Calculated properties

Calculations on half-Heusler PtSnTi [F$\bar{4}$3m] with PBEsol on HSE06 bands + SOC yield a hole mobility at 300 K (mean over directions) of 58.97 cm²/(V s). With PBEsol on HSE06 bands + SOC, we obtain for Al$_4$AsP$_3$ [P$\bar{4}$m2] (remark: doubtful) a hole mobility at 300 K (mean over directions) of 129.7 cm²/(V s), a hole mobility at 300 K (in the basal plane) of 139.9 cm²/(V s), a hole mobility at 300 K (along c) of 109.3 cm²/(V s), a hole mobility at 300 K (in the strained plane, on average) of 139.9 cm²/(V s) and a hole mobility at 300 K (normal to the strained plane) of 109.3 cm²/(V s). Calculations on Ge3Si [R3m] with PBEsol on HSE06 bands + SOC yield a hole mobility at 300 K (mean over directions) of 1848 cm²/(V s), a hole mobility at 300 K (in the basal plane) of 2123 cm²/(V s), a hole mobility at 300 K (along c) of 1299 cm²/(V s), a hole mobility at 300 K (in the strained plane, on average) of 2123 cm²/(V s) and a hole mobility at 300 K (normal to the strained plane) of 1299 cm²/(V s). With PBEsol on HSE06 bands + SOC, we obtain for AuGaZr [F$\bar{4}$3m] (-0.75% strain applied along the [001] axis) (remark: doubtful) a hole mobility at 300 K (mean over directions) of 79.71 cm²/(V s), a hole mobility at 300 K (along the stress) of 84.58 cm²/(V s) and a hole mobility at 300 K (across the stress, on average) of 77.28 cm²/(V s).